When ThB6 (Pm-3m) is measured, the work function is 2.92 eV (Richardson plot, thermionic emission). At the DFT-r2SCAN level, cubic thorium hexaboride(110) in Pm$\bar{3}$m, No. 221 shows a work function of 3.1 eV. At the DFT-r2SCAN level, the (012) facet of monoclinic zirconium beryllium arsenide (Zr$_{2}$BeAs) in P2$_{1}$/m, No. 11 shows a work function of 3.9 eV.